According to GGA-PBEsol, PdSiGe (I-4m2) has an elastic tensor component C13 of 90.10 GPa, an elastic tensor component C33 of 136.7 GPa, an elastic tensor component C44 of 5.45 GPa, an isotropically averaged Drude plasma energy of 7.096 eV, an intraband plasma frequency ωp (E ∥ ab) of 7.066 eV and an unscreened plasma frequency along c of 7.156 eV.